When the gas-phase dissociation InH(NEt2)⁺ → In(NEt2) + H⁺ is calculated with ωB97M-V//ωB97X-D3(BJ) (remark: not checked against measurements), the E_diss at 0 K is 8.54 eV.

We ran PBE0-D3(BJ)//ωB97X-D3(BJ) on O atom loss from gaseous Ir(O)H2 to form IrH2 (remark: not checked against measurements) and found that its 0 K bond dissociation energy is 4.47 eV.

When Ga on Al's site in α-Al2O3 (R-3c) (charge -2, Ga relaxed off the site, no free-carrier scattering, 1e20 defects/cm³, averaged over directions) is calculated with HSE06 (partly with r2SCAN force constants) + T-matrix and Boltzmann transport (remark: the same calculation in r2SCAN missed its lab check on dopants that give free carriers; the defect's scattering is probably a little low; may not be converged in the phonon mesh), the lattice thermal conductivity at 300 K with a boundary scattering length of 20 nm is 9.83 W/(m K), the lattice thermal conductivity at 300 K with a boundary scattering length of 100 nm is 14.8 W/(m K) and the lattice thermal conductivity at 300 K with a boundary scattering length of 1000 nm is 21.1 W/(m K).

When the gas-phase reaction AsHCl2 → AsCl2 + H is calculated with CCSD(T)//PBE0-D3(BJ), the bond dissociation enthalpy at 298 K is 275.2 kJ/mol.

When gaseous ReO2 (name: rhenium dioxide) is calculated with ωB97M-V//ωB97X-D3(BJ) (remark: a ground state's spin is unsure), the energy change of the cation on relaxation from the neutral geometry is -0.56 eV.

We ran DFT-PBEsol on Be_Zn in ZnSe (zinc monoselenide) (neutral charge state) (remark: a lower structure may have been missed; this charge state may not be the stable one) and found that its Be self-force constant (same in all directions) is 6.4 eV/Å².

When SnO2 (P42/mnm) with Cl on 2.08% of the O sites (1.1×10²¹ cm⁻³) (periodic array of neutral dopants, at the undoped r2SCAN lattice, site symmetry mm2, no spin-orbit coupling) is calculated with DFT (r2SCAN) (remark: not checked against measurements; another form is close in energy, and other methods may prefer it), the change in VBM energy due to doping, with the host atom cores as reference is -0.025 eV, the Bloch character retained by the valence band edge is 95 %, the VBM weight on Cl is 0.9 %, the ΔE_C on doping (host-core aligned) is -0.021 eV, the spectral weight P_Km(k) of the conduction band edge state is 98 % and the proportion of the CBM wavefunction residing on Cl is 1.0 %.

When the gas-phase dissociative ionization e⁻ + Sc(SiMe3)Cl2 → ScCl2 + SiMe3⁺ + 2 e⁻ is calculated with ωB97M-V//ωB97X-D3(BJ) (remark: not checked against measurements), the thermochemical threshold at 0 K is 8.32 eV.

When H2S adsorbed on AlN(0001) with NH2 on 3/4 of the top Al atoms and NH3 on the remaining 1/4 (adsorbed as the whole molecule, 1.00 per square nanometre) is calculated with r2SCAN+rVV10 (remark: the slab has an unscreened polarization field), the min. d(H···N), H-bond with the adsorbed molecule's S-H as the donor is 2.15 angstrom and the maximum adsorption-induced S–H bond length change is 0.020 angstrom.

When Gd/F co-substituted polar orthorhombic Hf0.5Zr0.5O2, Gd at 6.25% of the cation sublattice and F at 3.12% of the anion sublattice (unstressed, one Hf15Zr15Gd2O62F2 SQS, uniform polarization inversion, polar → tetragonal → reversed polar) is calculated with HSE06 on r2SCAN+rVV10 geometries (remark: not checked against measurements), the energy barrier to polarisation reversal, ΔE_b is 56.7 meV per formula unit.

When rutile-phase TiO2 containing 1 Al in place of Ti and 1 F in place of O per 8 formula units (most stable configuration found, (110)-oriented film, -2% in-plane biaxial strain, Cm symmetry, axes of the ideal rutile cell, a ≤ b) is calculated with DFT-PBEsol (remark: not checked against measurements; the cell is polar, so this may be a frozen ferroelectric's response; undoped rutile TiO2 comes out much too soft; includes local shifts around the defects), the point-charge polarization with formal ionic charges is 14.0 μC/cm2.

We ran ωB97M-V/SMD//B3LYP-D4 with no outer waters on [Cu(C6H6O7)(H2O)3](aq) (octahedral, doublet, ligand bound by 1 alcohol OH and 2 carboxyl O, protonated at carboxyl O and coordinated alcohol O; ligand, in any protonation state: citrate) and found that its intrinsic atomic orbital partial charge on copper is 1.43 e, its intrinsic atomic orbital charge on the citrate ligand is -1.65 e, its mean IAO fragment charge per aquo ligand is 0.07 e, its charge of the most positive hydrogen atom in the intrinsic atomic orbital basis is 0.438 e and its Cu spin population is 0.77.

When InP (space group F-43m) doped with 7.3×10²⁰ cm⁻³ S occupying 3.7% of the P sublattice (neutral dopant repeated periodically, cell clamped at the dopant-free r2SCAN+rVV10 lattice, SO coupling ignored) is calculated with HSE06 on r2SCAN geometries (remark: this method missed its lab check), the calculated E_g(doped) − E_g(undoped), taken between host-like band edges is -0.123 eV.

We ran PBE0-D3(BJ)//ωB97X-D3(BJ) on F atom loss from gaseous CoF2 to form CoF (remark: not checked against measurements; a ground state's spin is unsure) and found that its 0 K bond dissociation energy is 5.29 eV.

When Al_Cu in monoclinic CuAl (#12) (Wyckoff multiplicity 4, site symmetry m, lowest such form found, β = 125°) is calculated with PBEsol + dilute-defect thermodynamics with r2SCAN vibrations (remark: not checked against measurements), the base-10 logarithm of the equilibrium number of defects per lattice site at 400 °C in the stoichiometric compound is -4.6, the log10 c_eq (per lattice site) at 400 °C, Al-rich by 0.2 at.% is -3.3 and the log10 c_eq (per lattice site) at 400 °C, Cu-rich by 0.2 at.% is -5.5.

We ran HSE06 (partly with r2SCAN force constants) + T-matrix and Boltzmann transport on Si_i in InP (indium monophosphide) (defect charge +2, concentration 1e20 cm⁻³, carrier-phonon scattering not included) (remark: the same calculation in r2SCAN missed its lab check on dopants that give free carriers; the defect's scattering is probably a little low) and found that its avg. phonon-defect relaxation rate 1/τ_def (f = 0.5 THz) is 0.0094 ns⁻¹, its avg. phonon-defect relaxation rate 1/τ_def (f = 1 THz) is 0.57 ns⁻¹, its avg. phonon-defect relaxation rate 1/τ_def (f = 1.5 THz) is 12 ns⁻¹, its avg. phonon-defect relaxation rate 1/τ_def (f = 2 THz) is 63 ns⁻¹ and its avg. phonon-defect relaxation rate 1/τ_def (f = 3 THz) is 120 ns⁻¹.

When the initial uptake of HfCl4 with no inhibitor on pristine Cu(100) compared to a-SiO2 with a surface OH density of 4.1 per nm² (p_precursor = 10 Pa) is calculated with transition-state theory on rev-vdW-DF2//r2SCAN+rVV10 (no better than guessing on published processes) (remark: this method missed its lab check on sticking probabilities; first steps on ideal surfaces, not a film's selectivity; one patch of a glass that a learned potential made; the limits are for a further step that takes 1 s or no time; the slab has a lower form; this approach missed its lab check on selectivity; uptake on Cu(100) may be too high), the minimum log10 ratio of the uptake rate on Cu(100) to that on SiO2 at 150 °C is -6.5, the minimum log10 ratio of the uptake rate on Cu(100) to that on SiO2 at 250 °C is -7.9, the minimum log10 ratio of the uptake rate on Cu(100) to that on SiO2 at 350 °C is -8.5, the maximum log10 ratio of uptake rates, Cu(100) over SiO2, at 150 °C (upper bound) is 0.1, the maximum log10 ratio of uptake rates, Cu(100) over SiO2, at 250 °C (upper bound) is 0.4 and the maximum log10 ratio of uptake rates, Cu(100) over SiO2, at 350 °C (upper bound) is 1.0.

We ran PBE0-D3(BJ)/SMD//B3LYP-D4 with no outer waters and a literature proton hydration energy on the [Ru(C6H4O2)(H2O)4]⁺/⁰ couple in water (ligand, in any protonation state: catecholate) (remark: the same calculation in ωB97M-V/SMD missed its lab check; the method's mean absolute error on like measurements is 0.38 V) and found that its standard potential E° vs. SHE is -0.46 V.

When gaseous AsCl2(NHMe) (name: dichloro(methylamino)arsine) is calculated with ωB97X-D3(BJ), the zero point energy (ZPE) is 1.574 eV.

We ran r2SCAN-D4//ωB97X-D3(BJ) on gas-phase HfF3(NH2) fragmentation yielding HfF3 and NH2 (remark: not checked against measurements) and found that its 0 K bond dissociation energy is 4.46 eV.

We ran transition-state theory on ωB97M-V//r2SCAN+rVV10 on the reaction tBuCOOH → O2CtBu* + H* (by O-H scission, opening one of the surface's Si-O bonds; tBuCOOH = pivalic acid) on OH-terminated amorphous SiO2 (4.1 OH nm⁻²) (at a gas pressure of 10 Pa, in a 1.45 nm² simulation cell) (remark: r2SCAN+rVV10 missed its lab check on sticking probabilities; one patch of a glass that a learned potential made; the slab has a lower form; with estimated vibrations) and found that its log10 of the first-order rate constant for reaction of the adsorbed species, in s⁻¹, at 250 °C is 1.1.

When a Zn atom (bonded to 4 O at 2.01 to 2.15 Å) in amorphous Ga-Zn-O with Ga:Zn = 5:1 (pristine, quenched model 1) is calculated with HSE06 on r2SCAN geometries (remark: such values missed their lab check; a learned potential made the glass; the sign means little, as η is near 1), the ⁶⁷Zn quadrupolar coupling constant C_Q is -16.1 MHz.

When the aqueous oxidation of the Si-Si bond of SiH2(OH)-Si(OH)3 (a cluster model of silicon) by HO2⁻ (3 further explicit waters, etchant at 1 mol/L, an alternative to the lowest path found, multistep oxidation) is calculated with r2SCAN-D4/SMD//B3LYP-D4 (remark: this method missed its lab check), the Δ‡G at 25 °C (greatest increase from the reactants or any preceding local minimum) is 33.4 kJ/mol.

When a vanadium interstitial in zincblende SiGe (chemically ordered alloy, total spin moment of 2 μ_B in the +1 charge state and 1 μ_B in the 0 charge state, with the +1 state in a metastable geometry) is calculated with HISS (remark: a lower electronic state was found; the spin is unsure; such values missed their lab check), the emission bandwidth at 0 K for hole capture by a center of charge 0 is 0.12 eV.